First-principles data

| Compound | System | Functional | Remark | Result |
|---|---|---|---|---|
| amorphous Ga-Zn oxide (Ga:Zn = 5:1) | metal atom (of those within 4 Å) whose 1s level changes most at an O vacancy (charge +2) | LAK ΔSCF on r²SCAN geometries | not checked against measurements; a learned potential made the glass; without the cell's charged background, about 0.2 eV higher per unit of positive charge; some sites include a lasting rearrangement of the glass | Ga 2p XPS binding-energy shift from the element's average in the defect-free film (mean over 28 Ga-occupied sites) 0.48 eV; lowest Ga 2p binding energy shift among 28 Ga sites with respect to the Ga average in the defect-free film -0.21 eV; Ga 2p binding energy minus its mean over Ga atoms in the defect-free film, highest of 28 sites where the atom in question is Ga 1.16 eV; average Ga 2p chemical shift for gallium bonded to 4 O (22 sites, relative to the mean gallium binding energy in the defect-free film) 0.55 eV; average Ga 2p chemical shift for gallium bonded to 5 O (5 sites, relative to the mean gallium binding energy in the defect-free film) 0.08 eV |
| amorphous Ga-Zn-O with Ga:Zn = 2:1 | Ga atom (neighbours O at 1.80, 1.84, 1.87 and 1.88 Å; nearest metal Ga at 2.93 Å; 2.28 Å from the defect) at interstitial H (charge +1; as a hydroxyl; nearest metals Ga at 2.3 Å, Ga at 2.4 Å, Ga at 2.6 Å, Ga at 3.3 Å and Ga at 3.3 Å) | r²SCAN ΔSCF | not checked against measurements; a learned potential made the glass; without the cell's charged background, about 0.2 eV higher per unit of positive charge | gallium 2p core-level binding energy minus its mean value in the film without defects 0.09 eV |
| amorphous In-Ga-O with In:Ga = 3:1 | Ga atom (neighbours O at 1.91, 1.94, 2.01 and 2.11 Å; H at 1.60 Å; nearest metal Ga at 3.11 Å; 1.6 Å from the defect) at interstitial H (charge -1; as H on metal; nearest metals Ga at 1.6 Å, Ga at 2.9 Å, In at 2.9 Å, In at 3.0 Å and Ga at 3.2 Å) | HSE06 ΔSCF on r²SCAN geometries | not checked against measurements; a learned potential made the glass; usually not the lowest form at this charge; without the cell's charged background, about 0.2 eV higher per unit of positive charge | gallium 2p core-level binding energy minus its mean value in the film without defects -0.59 eV |
| amorphous InGaZnO_x (In/Ga/Zn molar ratio 2/3/1) | Ga atom (neighbours O at 1.82, 1.83, 1.84 and 1.88 Å; nearest metal Ga at 3.04 Å; 2.37 Å from the defect) at interstitial H (charge +1; as a hydroxyl; nearest metals Ga at 2.4 Å, In at 2.5 Å, Ga at 2.5 Å, Ga at 2.8 Å and Ga at 3.0 Å) | HSE06 ΔSCF on r²SCAN geometries | not checked against measurements; a learned potential made the glass; includes a lasting rearrangement of the glass; without the cell's charged background, about 0.2 eV higher per unit of positive charge | gallium 2p core-level binding energy minus its mean value in the film without defects 0.17 eV |
| amorphous In-Ga-O with In:Ga = 1:2 | Ga atom (neighbours O at 1.81, 1.83, 1.83 and 1.85 Å; nearest metal Ga at 2.99 Å; 2.44 Å from the defect) at interstitial H (charge +1; as a hydroxyl; nearest metals Ga at 2.4 Å, In at 2.6 Å, In at 2.7 Å, In at 3.0 Å and Ga at 3.1 Å) | HSE06 ΔSCF on r²SCAN geometries | not checked against measurements; a learned potential made the glass; without the cell's charged background, about 0.2 eV higher per unit of positive charge | gallium 2p core-level binding energy minus its mean value in the film without defects 0.67 eV |
| amorphous Ga2O3 | Ga atom (neighbours O at 1.85, 1.87, 1.90 and 1.95 Å; nearest metal Ga at 2.85 Å; 2.15 Å from the defect) at an O vacancy (charge +2; the missing O was bonded to 3 Ga; nearest metals Ga at 2.1 Å, Ga at 2.1 Å, Ga at 2.2 Å, Ga at 3.1 Å and Ga at 3.1 Å) | HSE06 ΔSCF on r²SCAN geometries | not checked against measurements; a learned potential made the glass; without the cell's charged background, about 0.2 eV higher per unit of positive charge | gallium 2p core-level binding energy minus its mean value in the film without defects 0.74 eV |
| amorphous InGaZnO_x (In/Ga/Zn molar ratio 1/4/1) | Ga atom (with a share of the trapped electrons; neighbours O at 1.88, 1.90, 2.05 and 2.14 Å; nearest metal Ga at 2.44 Å; 3.93 Å from the defect) at an O vacancy holding one H (charge -1; as H on metal; the missing O was bonded to 1 In, 2 Ga and 1 Zn; nearest metals Ga at 1.7 Å, Zn at 2.1 Å, In at 2.3 Å, Ga at 2.6 Å and Ga at 3.4 Å) | r²SCAN ΔSCF | not checked against measurements; a learned potential made the glass; metals trap two of the electrons, and in HSE06 such forms are almost never as stable as charge +1; includes a lasting rearrangement of the glass; without the cell's charged background, about 0.2 eV higher per unit of positive charge | gallium 2p core-level binding energy minus its mean value in the film without defects -0.43 eV |
| amorphous InGaZnO4 | Ga atom (neighbours O at 1.88, 1.92, 1.97 and 2.05 Å; H at 1.63 Å; nearest metal Zn at 2.97 Å; 1.63 Å from the defect) at an O vacancy with one H 4.1 Å away (charge -1; as H on metal; the missing O was bonded to 2 Ga and 1 Zn; the metals nearest to the vacant site are In at 2.0 Å, In at 2.1 Å, In at 2.4 Å, Ga at 2.8 Å and Ga at 3.5 Å) | HSE06 ΔSCF on r²SCAN geometries | not checked against measurements; a learned potential made the glass; it may ionize in a larger cell; metals trap two of the electrons, and in HSE06 such forms are almost never as stable as charge +1; without the cell's charged background, about 0.2 eV higher per unit of positive charge | gallium 2p core-level binding energy minus its mean value in the film without defects -0.51 eV |
| amorphous Ga-Zn oxide (Ga:Zn = 1:1) | Ga atom (neighbours O at 1.82, 1.82, 1.84 and 1.89 Å; nearest metal Ga at 3.03 Å), defect-free, quenched sample 5 | LAK ΔSCF on r²SCAN geometries | not checked against measurements; a learned potential made the glass | gallium 2p core-level binding energy minus its mean value in the film without defects 0.06 eV |
| amorphous Ga-Zn oxide (Ga:Zn = 1:2) | Ga atom (neighbours O at 1.80, 1.84 and 1.85 Å; H at 1.68 Å; nearest metal Zn at 2.93 Å; 1.68 Å from the defect) at an O vacancy holding one H (charge +1; as H on metal; the missing O was bonded to 1 Ga and 2 Zn; nearest metals Ga at 1.8 Å, Zn at 1.9 Å, Zn at 2.6 Å, Zn at 3.4 Å and Ga at 3.4 Å) | LAK ΔSCF on r²SCAN geometries | not checked against measurements; a learned potential made the glass; without the cell's charged background, about 0.2 eV higher per unit of positive charge | gallium 2p core-level binding energy minus its mean value in the film without defects 0.10 eV |
| amorphous InGaZnO_x (In/Ga/Zn molar ratio 1/3/2) | Ga atom (neighbours O at 1.84, 1.85 and 1.85 Å; H at 1.56 Å; nearest metal Ga at 2.96 Å; 1.56 Å from the defect) at interstitial H (charge -1; as H on metal; nearest metals Ga at 1.6 Å, Zn at 1.8 Å, Ga at 3.1 Å, In at 3.2 Å and Ga at 3.3 Å) | r²SCAN ΔSCF | not checked against measurements; a learned potential made the glass; usually not the lowest form at this charge; without the cell's charged background, about 0.2 eV higher per unit of positive charge | gallium 2p core-level binding energy minus its mean value in the film without defects -0.07 eV |
| amorphous In-Ga-Zn oxide (In:Ga:Zn = 2:1:3) | Ga atom (with a share of the trapped electrons; neighbours O at 1.83, 1.94 and 1.98 Å; nearest metal In at 2.72 Å; 3.02 Å from the defect) at an O vacancy (charge 0; the missing O was bonded to 2 In, 1 Ga and 1 Zn; nearest metals In at 2.3 Å, In at 2.4 Å, Zn at 2.5 Å, Ga at 3.0 Å and Zn at 3.2 Å) | LAK ΔSCF on r²SCAN geometries | not checked against measurements; a learned potential made the glass | gallium 2p core-level binding energy minus its mean value in the film without defects -0.40 eV |